Calculated properties

formula  space group  theory  result
HfNiAl  P-62m, #189  GGA-PBE  mass density 9.28 g/cm^3; energy relative to competing phases -74 meV/atom; cohesive energy 5.51 eV atom⁻¹; DOS(E_F) 0.35 per eV per atom
cesium cobalt trichloride  P6_3/mmc, #194  GGA-PBE  E_f -1.23 eV atom⁻¹
RbCu2TaTe4  Ama2, #40  GGA-PBE  mass density 5.69 g/cm^3; energy relative to competing phases -37 meV/atom; cohesive energy 3.66 eV atom⁻¹
Cs2NaTaTe4  I-42m  r2SCAN+rVV10  mass density 5.00 g/cm^3; cohesive energy 3.53 eV atom⁻¹
SbP6Cl3  P31m, #157  r2SCAN+rVV10  calculated VBM–CBM gap 1.20 eV
Ba2PbWO6  I4/m  r²SCAN  mass density 7.85 g/cm^3; energy relative to competing phases 66 meV/atom; cohesive energy 5.73 eV atom⁻¹
HfCoZnAl4  P4/mmm, #123  r²SCAN  mass density 6.27 g/cm^3; energy relative to competing phases -6 meV/atom; cohesive energy 4.28 eV atom⁻¹; DOS(E_F) 0.29 per eV per atom
NaCo3O4  I-42m, #121  r2SCAN+U  volume 12.4 Å^3/atom